Simulation summary

LiNb$_{14}$O$_{15}$ (Pmmm, No. 47) was studied in r²SCAN, where its volume equals 12.4 Å3/atom.

Ru$_2$MnSn (I4/mmm, No. 139) was studied in r²SCAN, where its volume equals 15.0 Å3/atom.

Within r2SCANh, Li$_2$ZnSi$_2$Te$_2$Se$_4$ (Fdd2, No. 43) is found to have a volume of 25.6 Å3/atom.

Ta$_3$VAsP$_3$ (Pmm2, No. 25) was studied in GGA-PBEsol, where its volume equals 15.2 Å3/atom.

YZr$_3$N$_4$ (Pm$\bar{3}$m, No. 221) was studied in r²SCAN, where its volume equals 12.6 Å3/atom.

Within HSE, barium yttrium oxide (BaY$_2$O$_4$) (Pnma, No. 62) is found to have a volume of 15.5 Å3/atom.

Within r2SCAN+rVV10, In2Cr3Cl8 (P-3m1) is found to have a volume of 26.0 Å3/atom.

V$_6$CN (P$\bar{1}$, No. 2) was studied in r²SCAN, where its volume equals 11.4 Å3/atom.